Crystal  Symmetry  Case  Functional  Formation energy [eV per atom]
Ru3As2  P-4m2  -  r²SCAN+rVV10  0.05
InTaOs₂  No. 225  -  r2SCAN  -0.15
Rb7TlGe7SiTe12  P1  -  r²SCAN+rVV10  -0.49
Ru₂CaO₄  No. 14  no spin  r2SCAN  -1.62